DD-r²SCAN run on monoclinic HfO2 (P21/c), C on O's site next to Lu on Hf's site, in its lowest form at each charge (remark: the supercell may bias an open shell's anisotropy; not checked against measurements) finished: lowest principal value of the elastic dipole (positive if it expands the crystal) (charge 0) = 4.4 eV, middle principal value of the elastic dipole (positive if it expands the crystal) (charge 0) = 10.8 eV, highest principal value of the elastic dipole (positive if it expands the crystal) (charge 0) = 18.3 eV